SrRhAuGa2 (P4/nmm) | GGA-PBEsol | average DOS within approximately ±0.4 eV of the Fermi level 0.400 states/eV per atom
tetragonal Ba$_{2}$CaPd$_{3}$Bi$_{4}$ (P$\bar{4}$m2, No. 115), point defect V$_{\mathrm{Bi}}^{0}$ (site 3 of 3), 30 atoms per supercell | DFT-LDA | average DOS within approximately ±0.4 eV of the Fermi level 0.489 states/eV per atom
trigonal Rb$_{2}$OsF$_{6}$ (P$\bar{3}$m1, No. 164), point defect V$_{\mathrm{F}}^{0}$, 27 atoms per supercell | GGA-PBEsol | average DOS within approximately ±0.4 eV of the Fermi level 0.428 states/eV per atom | spin polarisation near the Fermi level -98.69 % | net μ$_{spin}$ per cell 7 Bohr magnetons | highest spin magnetic moment among all atomic sites 1.656 Bohr magnetons
AlB2-type tantalum diboride (P6/mmm, No. 191) | SOGGA | average DOS within approximately ±0.4 eV of the Fermi level 0.323 states/eV per atom
trigonal Zr$_{3}$SSe$_{4}$Te (P3m1, No. 156), point defect As$_{\mathrm{S}}$, 1/4 substitution | DFT-LDA (remark: doubtful: the average over energy may be far from the value at the Fermi level itself, and can even change the other way) | average DOS within approximately ±0.4 eV of the Fermi level 0.187 states/eV per atom
cubic VZn$_{7}$ (Fm$\bar{3}$m, No. 225) | HSE (remark: doubtful: a missing or small moment may come from starting with too little spin, or none) | average DOS within approximately ±0.4 eV of the Fermi level 0.250 states/eV per atom
rhombohedral Co$_{2}$AgCu$_{4}$ (R3m, No. 160), point defect Au$_{\mathrm{Co}}$ (site 1 of 2), with 12.5% gold | DFT-LDA | average DOS within approximately ±0.4 eV of the Fermi level 0.742 states/eV per atom | spin polarisation near the Fermi level -51.23 % | net μ$_{spin}$ per cell 10.31 Bohr magnetons | highest spin magnetic moment among all atomic sites 1.491 Bohr magnetons
PuO2 (Fm-3m), Cl substituting for O, 1 in 16 | HSE (remark: doubtful: the cells may be in different spin or electronic states, so their differences needn't come from the stated change) | average DOS within approximately ±0.4 eV of the Fermi level 0.359 states/eV per atom | highest spin magnetic moment among all atomic sites 3.820 Bohr magnetons
trigonal HfTa$_{2}$Cr$_{8}$Al (P3m1, No. 156), point defect V$_{\mathrm{Cr}}^{0}$ (site 1 of 4), 36 atoms per supercell | GGA-PBEsol | average DOS within approximately ±0.4 eV of the Fermi level 0.863 states/eV per atom
trigonal Hf$_{2}$NiCu$_{3}$Ga$_{2}$ (P3m1, No. 156), point defect V$_{\mathrm{Ga}}^{0}$ (next to 6 Cu), 32 atoms per supercell | HSE | average DOS within approximately ±0.4 eV of the Fermi level 0.355 states/eV per atom
Si6CGe5 (Pm), As substituting for Ge (site 2 of 5), 1 in 20 | DFT-LDA | average DOS within approximately ±0.4 eV of the Fermi level 0.093 states/eV per atom
monoclinic Ti$_{3}$PtSi$_{4}$ (Pm, No. 6), point defect V$_{\mathrm{Ti}}^{0}$ (site 2 of 3), 32 atoms per supercell | vdW-DF | average DOS within approximately ±0.4 eV of the Fermi level 0.582 states/eV per atom
trigonal AgCu$_{2}$ (P$\bar{3}$m1, No. 164), point defect Cd$_{\mathrm{Ag}}$, 1/9 substitution | GGA-PBEsol | average DOS within approximately ±0.4 eV of the Fermi level 0.306 states/eV per atom
hexagonal dihafnium sulfide (P6$_{3}$/mmc, No. 194), point defect Cu$_{\mathrm{Hf}}$, 1/16 substitution | GGA-PBEsol | average DOS within approximately ±0.4 eV of the Fermi level 0.466 states/eV per atom
Ti5Si3 (P63/mcm), Co substituting for Si, 1 in 12 | SOGGA11 | average DOS within approximately ±0.4 eV of the Fermi level 0.899 states/eV per atom
hexagonal PdAg$_{15}$ (P$\bar{6}$m2, No. 187), point defect V$_{\mathrm{Ag}}^{0}$ (site 1 of 5), 32 atoms per supercell | DFT-LDA | average DOS within approximately ±0.4 eV of the Fermi level 0.302 states/eV per atom
Zr3AlC2 MAX phase (P63/mmc), Ge substituting for C, 1 in 12 | GGA-PBEsol | average DOS within approximately ±0.4 eV of the Fermi level 0.352 states/eV per atom
cubic VMo (Fd$\bar{3}$m, No. 227), point defect Vac$_{\mathrm{Mo}}^{0}$, 32 atoms per supercell | r2SCAN+D3(BJ) | average DOS within approximately ±0.4 eV of the Fermi level 0.944 states/eV per atom
tetragonal La$_{5}$Al$_{2}$Sn (I4/mcm, No. 140), point defect V$_{\mathrm{La}}^{0}$ (14-fold site), 32 atoms per supercell | BEEF-vdW | average DOS within approximately ±0.4 eV of the Fermi level 1.192 states/eV per atom
Pt2Ni6Ge3Si5 (Pm), neutral Si vacancy (site 4 of 5), 32-atom cell | GGA-PBEsol | average DOS within approximately ±0.4 eV of the Fermi level 0.323 states/eV per atom
orthorhombic SrLaNiO$_{4}$ (Cmcm, No. 63), point defect Zr$_{\mathrm{La}}$, 1/4 substitution | HSE (remark: doubtful: the cell isn't fully relaxed) | average DOS within approximately ±0.4 eV of the Fermi level 0.000 states/eV per atom | net μ$_{spin}$ per cell 5 Bohr magnetons | highest spin magnetic moment among all atomic sites 1.659 Bohr magnetons
trigonal TiCr$_{3}$C$_{2}$Si$_{2}$ (P3m1, No. 156), point defect Ge$_{\mathrm{C}}$ (next to 3 Cr and 3 Ti), 1/8 substitution | r²SCAN (remark: doubtful) | average DOS within approximately ±0.4 eV of the Fermi level 0.575 states/eV per atom | spin polarisation near the Fermi level -2.36 % | net μ$_{spin}$ per cell 8.951 Bohr magnetons | highest spin magnetic moment among all atomic sites 2.198 Bohr magnetons
ZrMo2ReS8 (Pmm2, orthorhombic), Bi_Mo (site 2 of 2), 1 in 4 | HSE06+D3(BJ) | average DOS within approximately ±0.4 eV of the Fermi level 0.217 states/eV per atom
trigonal HfRhP (P31m, No. 157), point defect Rh$_{\mathrm{P}}^{0}$ (next to 3 Hf and 6 Rh), 27 atoms per supercell | HSE | average DOS within approximately ±0.4 eV of the Fermi level 0.394 states/eV per atom
IrCoCu2Al6 (P3m1, trigonal), Co_Al^{0} center (next to 6 Al, 3 Co and 3 Cu), 40-atom cell | r²SCAN | average DOS within approximately ±0.4 eV of the Fermi level 0.290 states/eV per atom | spin polarisation near the Fermi level -7.17 % | highest spin magnetic moment among all atomic sites 1.991 Bohr magnetons
orthorhombic Sn$_{4}$Sb$_{3}$Te (Cmmm, No. 65) | r2SCAN+rVV10 | average DOS within approximately ±0.4 eV of the Fermi level 0.440 states/eV per atom
hexagonal Sr$_{3}$PtIn$_{3}$Sn$_{2}$ (P$\bar{6}$2m, No. 189) | r²SCAN | average DOS within approximately ±0.4 eV of the Fermi level 0.414 states/eV per atom
Sc3AsTe3 (P21/m), Se substituting for As, 1 in 4 | r²SCAN | average DOS within approximately ±0.4 eV of the Fermi level 0.203 states/eV per atom
orthorhombic PtNi$_{2}$Cu$_{5}$ (Pbam, No. 55), point defect Zn$_{\mathrm{Pt}}$, 1/4 substitution | r²SCAN | average DOS within approximately ±0.4 eV of the Fermi level 0.688 states/eV per atom
triclinic Ir$_{2}$Rh$_{3}$Ni$_{2}$ (P$\bar{1}$, No. 2) | GGA-PBEsol | average DOS within approximately ±0.4 eV of the Fermi level 1.380 states/eV per atom
Co2Ni2Ge3Si5 (Cm) | GGA-PBEsol | average DOS within approximately ±0.4 eV of the Fermi level 0.244 states/eV per atom | isotropic shear modulus μ (Hill approximation) 65.30 GPa | modulus of elasticity (Hill average) 172.3 GPa | Poisson's ratio (Voigt–Reuss–Hill average) 0.319
tetragonal Hf$_{3}$Fe$_{2}$Ni (P4/mmm, No. 123), point defect V$_{\mathrm{Ni}}^{0}$, 24 atoms per supercell | HSE12 | average DOS within approximately ±0.4 eV of the Fermi level 0.370 states/eV per atom